First-principles data

## ZnYSbO (P4/nmm, #129)
DFT (r2SCAN) results
unit-cell edge length a: 4.069 Å
length of lattice vector c: 9.442 Å
calculated density: 6.203 g/cm³
average nearest-neighbor distance ⟨d_NN⟩: 2.489 Å

## Sn2ZnNiU2 (P-6m2, #187), (0001) in-plane biaxial strain of +2%
DFT (PBEsol) results
unit-cell edge length a: 4.922 Å
length of lattice vector c: 5.582 Å
calculated density: 11.88 g/cm³
average nearest-neighbor distance ⟨d_NN⟩: 2.790 Å
minimum first-shell distance around Zn: 2.791 Å
maximum distance from Zn to its first-shell neighbors: 3.166 Å